DFT results

With hybrid DFT (HSE06), we obtain for Mn on Zn's site in Zn4SeS3 in P-43m (an ordered alloy) a closest manganese–sulfur distance, charge state 0 of 2.40 Å and a Mn displacement from the ideal lattice site, charge state 0 of 0.04 Å.